crystal, symmetry, functional, mean K Bader volume [Å³], mean Cr Bader volume [Å³], mean O Bader volume [Å³]
K₃CrO₄, Fmm2, r2SCAN+U, 19.6, 7.8, 17.9